First-principles data

r²SCAN+rVV10//rev-vdW-DF2 run on SiH3CH3 adsorbed on the Si-terminated (112) surface of tetragonal MoSi2 (remark: the same calculation in rev-vdW-DF2 missed its lab check on binding energies) finished: harmonic Gibbs free energy of adsorption at 10 Pa and 200 °C = 0.72 eV, harmonic Gibbs free energy of adsorption at 10 Pa and 300 °C = 0.93 eV, harmonic Gibbs free energy of adsorption at 10 Pa and 400 °C = 1.13 eV
optB88-vdW//rev-vdW-DF2 run on BI3 on Mo(321) (remark: the same calculation in rev-vdW-DF2 missed its lab check on binding energies; an adsorbate has partly split; some starts fell apart, so it may be short-lived) finished: harmonic Gibbs free energy of adsorption at 10 Pa and 200 °C = -1.08 eV, harmonic Gibbs free energy of adsorption at 10 Pa and 300 °C = -0.84 eV, harmonic Gibbs free energy of adsorption at 10 Pa and 400 °C = -0.60 eV
r²SCAN+rVV10//rev-vdW-DF2 run on CH3NCO on Ru(10-11) (remark: the same calculation in rev-vdW-DF2 missed its lab check on binding energies) finished: harmonic Gibbs free energy of adsorption at 10 Pa and 200 °C = -1.08 eV, harmonic Gibbs free energy of adsorption at 10 Pa and 300 °C = -0.80 eV, harmonic Gibbs free energy of adsorption at 10 Pa and 400 °C = -0.52 eV